First-principles data

anatase TiO$_{2}$(001) hydroxylated to 4.7 terminal OH groups/nm², Cl atom (in Cl2Ti; bonded to Ti; accepting an H bond from O; one of 2 alike) of the adsorbed product of the step O-H* + O-TiCl3* → (O)2TiCl2* + HCl (earlier: TiCl4 binds at O-H and loses Cl as HCl), adsorbed at an areal density of 0.78/nm² by PBEsol ΔSCF on r2SCAN+rVV10 geometries (remark: its lab check passed, but had no case like this; the real surface's full reconstruction is left out; the product may have lower forms) → Cl 2p3/2 XPS peak position on a binding-energy scale zeroed at the adsorbate-free surface's vacuum level and calibrated with one measured line 204.42 eV
H-covered AlN(0001)-2×2 with N adatoms, reaction H* + H* → H2(g) (recombinative desorption) at an adatom and the nearest rest atom (N-H and Al-H), 1.00 nm² cell by RPBE//r2SCAN+rVV10 (remark: r2SCAN+rVV10 missed its lab check on barriers) → barrier height ΔE‡ 2.81 eV, back-reaction barrier from the surface-bound products 0.21 eV
Aurivillius-phase strontium bismuth tantalate in Cmc2$_{1}$, In$_\text{Sr}$ defect by DD-RSH-CAM → nearest-neighbour In–O distance, charge state +1 2.17 Å, off-center displacement of In (charge state +1) 0.24 Å, nearest-neighbour In–O distance, charge state -1 2.67 Å, off-center displacement of In (charge state -1) 0.02 Å
aqueous-phase Si-C bond scission by acidic hydrolysis (H$_{3}$O⁺) in the Si(OH)$_{2}$F-CH$_{2}$SiH$_{3}$ cluster model of SiC or SiCO, reactants plus 3 explicit H2O, etchant conc. 1 M, direct non-adduct route by LC-ωPBE-D3(BJ)/SMD//B3LYP-D4 (remark: this method missed its lab check; probably too high, as the hydronium must stay beside the bond) → Gibbs energy of activation at 25 °C taken as the largest increase from the reactants or any preceding minimum 176.9 kJ mol⁻¹, lg(k/s⁻¹) per bond from Eyring theory at 25 °C and c(etchant) = 1 mol/L -18.2
parallel bilayer of boron phosphide on WS2 in AbA Bc stacking, stacking sequence read from the bottom up, capital letters denote anions, lattice-matched by strain by rev-vdW-DF2 (remark: not checked against measurements) → E$_{v}$ vs. top-surface vacuum level -5.311 eV, E$_{C}$ − E$_{vac}$,top -4.456 eV
gas-phase reaction RuCp2 + C6H5OH → Ru(OC6H5)Cp + CpH, second reactant: a molecular model of a phenolic hydroxyl; surface modeled: an oxidised carbon mask, or a resist by ωB97X-D3(BJ) (remark: the new group bends back onto the metal, which a surface may not allow) → entropy change of the reaction at 298 K and 1 bar 32.3 J/(mol K), zero-point energy correction to the reaction enthalpy -8.0 kJ mol⁻¹
ditantalum boride in I4/mcm by optB88-vdW//rev-vdW-DF2 (remark: not checked against measurements; has imaginary modes) → Gibbs formation energy at 200 °C, harmonic phonons -0.491 eV/atom, Gibbs formation energy at 300 °C, harmonic phonons -0.489 eV/atom, Gibbs formation energy at 400 °C, harmonic phonons -0.487 eV/atom
hcp Ru (11-22)[1-100] symmetric tilt grain boundary containing W, solute concentration at the boundary of 1 atom/0.95 nm² by RPBE (remark: the same calculation in r2SCAN missed its lab check) → energy change on moving the solute from a substitutional site in bulk Ru to the most stable segregation site -0.15 eV
gaseous WMe6 by PBE0-D3(BJ) → μ 1.41 D, HOMO energy level -6.98 eV, computed frontier orbital energy gap 4.88 eV, zero-point energy (ZPE) 569.4 kJ mol⁻¹, S°_298 455 J/(mol K), harmonic IR peak position of the most intense band 511 cm^-1
F + Te system (two neutral atoms in free space), lowest electronic state found, relative to the separated-atom limit by scalar-relativistic CCSD(T) (remark: not checked against measurements) → interaction energy at a separation of 0.2 Å 8553.3 eV, interaction energy at a separation of 0.25 Å 5266.3 eV, interaction energy at a separation of 0.3 Å 3472.1 eV, interaction energy at a separation of 0.35 Å 2420.9 eV, interaction energy at a separation of 0.4 Å 1739.9 eV, interaction energy at a separation of 0.45 Å 1262.8 eV
gas-phase dissociative electron attachment e⁻ + Sb(SiMe3)3 → Sb(SiMe3)2⁻ + SiMe3 by PBE0-D3(BJ)//ωB97X-D3(BJ) (remark: not checked against measurements) → 0 K thermochemical limit for the reaction 1.06 eV
MoF$_{5}$(ads) on F-precovered Mo(110) with an F areal density of 7.1 × 10^14 cm⁻², supercell area of 1.12 nm² by r2SCAN+rVV10//rev-vdW-DF2 (remark: the same calculation in rev-vdW-DF2 missed its lab check on clean surfaces; the layer rearranges into a higher form than its reference, and a lower one may exist; it may split as it lands) → adsorption energy ΔE$_{ads}$ (exothermic negative) -4.13 eV
ionizing electron–Ni(CO)$_{3}$(OH$_{2}$) collision producing Ni(CO)$_{2}$(OH$_{2}$) + CO⁺ + 2e in the gas phase by r2SCAN-D4//ωB97X-D3(BJ) (remark: not checked against measurements) → 0 K thermochemical limit for the reaction 15.21 eV
nitrogen incorporated in place of oxygen in an amorphous In-Zn-O network (In-to-Zn ratio of 1 to 5), site: O, original coordination: 4 Zn (1.94, 1.94, 2.03, 2.14 Å) by DD-PBE0 (remark: a learned potential made the glass; not checked against measurements, and a related check on crystals missed; one site in one model) → E$_{CBM}$ - E(+1/-1) 0.94 eV, E(+1/-1) - E$_{VBM}$ 1.75 eV
one Mo adatom on free-standing monolayer 1H-MoS$_{2}$ carrying a columnar O double substitution of S by rev-vdW-DF2 on r2SCAN+rVV10 geometries (remark: not checked against measurements; a trap on the path costs more to leave; assumes that the spin changes freely) → cross-layer diffusion barrier starting at the landing site 1.81 eV
the aqueous cleavage of the In-P bond of In(OH)2(H2O)-PH2 (a cluster model of InP) by OH⁻, 3 further explicit waters, etchant at 1 mol/L, hydrolysis by LC-ωPBE-D3(BJ)/SMD//B3LYP-D4 (remark: this method missed its lab check; the metal has fewer neighbors than in many solids, so may react far more easily than its film; the metal may hold too few waters; ωB97M-V's barriers on metals are below measured ones) → Gibbs energy of activation at 25 °C taken as the largest increase from the reactants or any preceding minimum 115.9 kJ mol⁻¹, lg(k/s⁻¹) per bond from Eyring theory at 25 °C and c(etchant) = 1 mol/L -7.5